First-principles data

Q: What does GGA-PBEsol give for the (0 1 0) surface plane of B19′ NiTi (film 6.0 angstroms in thickness)?
A: The surface energy is 2.44 J/m2.

Q: What does GGA-PBE give for the (0 0 1) surface plane of indium in Fm-3m (film 14.4 angstroms in thickness)?
A: The surface energy is 0.32 J/m2.
Measurements on In (phase not stated) find a mean surface energy of 0.674 J/m² (high temperature, printed temperature unit doubtful).